Computed values

Compound  Case  Theory  Remark  Result
splitting of a free SiHFI molecule into neutral SiFI and H fragments  -  CCSD(T)//ωB97X-D3(BJ)  not checked against measurements  energy required to break the bond at T = 0 K 1.94 eV
bare Ru(0001)  reaction Ru(dmpd)2 → C14H21Ru* + H* (by C-H scission; Ru(dmpd)2 = bis(2,4-dimethylpentadienyl)ruthenium) at a full inhibitor layer of bis(dimethylamino)dimethylsilane (bound by SiMe2(NMe2)2 → SiC6H17N2* + ½ H2; 1.9 per nm²), less one molecule per cell,, 1.57 nm² cell  rev-vdW-DF2//r2SCAN+rVV10  not checked against measurements; a spectator ligand has slipped on or left its metal; the inhibitors move aside, over an unknown barrier  ΔE_rxn (separated reactants → adsorbed products) -0.76 eV
a-Si3N4 slab terminated by NH2 (4.3 nm⁻²) and NH (4.3 nm⁻²)  reaction N-H* + HfCp(NMe2)3 → N-Hf(C5H5)(NMe2)2* + HNMe2 (HfCp(NMe2)3 = (cyclopentadienyl)tris(dimethylamido)hafnium) at a full inhibitor layer of hexafluoroacetylacetone (enol) (bound by Hhfac + NH2* → C5HO2F6* + NH3; 1.7 per nm²), less one molecule per cell,, 1.16 nm² surface unit cell  r2SCAN+rVV10  one patch of a glass that a learned potential made; the slab has a lower form  partial charge of the reacting H atom at the transition state from Bader analysis 0.47 e; partial charge of the reacting Hf atom at the transition state from Bader analysis 2.38 e
clean w-ZnO(10-10)  reaction Zn* + 2 CH3COOH(g) → Zn vacancy holding 2 H + Zn(CH3COO)2(g) at a top Zn atom (originally bonded to 3 O), surface unit cell of 1.34 nm²  HSE06-D3(BJ)//r2SCAN+rVV10  r2SCAN+rVV10 missed its lab check on which materials etch  overall reaction energy per removed atom -0.27 eV
H_i in the interfacial region of SiO2 on Si(111)  within amorphous SiO2, 1.2 Å off interface 2, attached to 1 O in charge state q = +1, to 1 Si in charge state q = -1  HISS  one site in one model; the same calculation in HSE06 missed its lab check  E(+1/-1) − EV, with EV of Si 0.95 eV
a 2-atom Cu cluster on α-cristobalite SiO2(101) with 2.4 OSiMe3 and 2.4 OH per nm²  lowest flat-lying form  r2SCAN+rVV10  may include a change of the surface itself; an atom lies within the surface  minimum Cu–Cu distance within the cluster 2.22 Å; shortest interatomic distance to H in the surface 1.91 Å; net atomic charge summed over the cluster, Bader method 0.16 e; net spin magnetization of the cluster by Hirshfeld partitioning 0.0 Bohr magnetons; metal–support adhesion energy of the whole cluster, with the free cluster held in its adsorbed shape (positive if bound) 1.71 eV
the gas-phase dissociative electron attachment e⁻ + MeNHNH2 → CH3NNH2⁻ + H  parent molecule: methylhydrazine  r2SCAN-D4//ωB97X-D3(BJ)  not checked against measurements  thermodynamic threshold energy at 0 K 3.27 eV
full-Heusler ScNi2In  no grain boundaries, completely diffuse surface scattering, orientation average  RPBE + a Boltzmann size-effect model  not checked against measurements; its bulk resistivity comes from a calculation that missed its lab check  electrical resistivity as a 5 nm thin film at 295 K 25.1 μΩ-cm; electrical resistivity as a 10 nm thin film at 295 K 20.0 μΩ-cm; electrical resistivity as a 20 nm thin film at 295 K 17.4 μΩ-cm; electrical resistivity as a 50 nm thin film at 295 K 16.0 μΩ-cm